Calculations on AlAuIn2Sb4 (space group P-4m2) with DFT-PBE yield an energy of formation of -0.04 eV per atom.

Calculations on ordered PbGe$_{0.5}$Si$_{0.5}$O$_4$ (space group Cmm2) with DFT-r2SCAN yield a volume of 11.0 Å³ per atom.